Computed values

When monoclinic GaSbSe2Te [Cm] is calculated with HSE06+D3(BJ) (remark: doubtful: it relaxed to a cell whose proportions differ from the given one's by over 8%), the enthalpy of formation is -0.3 eV per atom. We ran HSE06+D3(BJ) on monoclinic HfSe8SnTa2 [C2/m] and found that its enthalpy of formation is -0.9 eV per atom. When tetragonal ordered In0.5Al0.25Ga0.25Te [I-42m] is calculated with PBEsol, the enthalpy of formation is -0.3 eV per atom. We ran PBEsol on tetragonal Cd3S4Sr [P4/mmm] and found that its enthalpy of formation is -0.9 eV per atom.